At the r²SCAN level, Mo(110)/bcc-Ta(110) (coincidence interface, interfacial solute: Au) (lowest-energy site, 1 solute atom per 0.63 nm², 9:8 coincidence of surface unit cells, 19.5° in-plane rotation, Ta strained by 1.1% and 1.1%) (remark: an idealized interface, with no sites tried inside the Ta; an atom of the conductor has entered the other material) shows a minimum Au-Ta distance from the solute of 2.70 Å, a minimum Au-Mo distance from the solute of 2.75 Å, a Bader charge of the Au solute of -1.52 e and a volume of the Voronoi polyhedron around the Au solute of 17.0 Å3.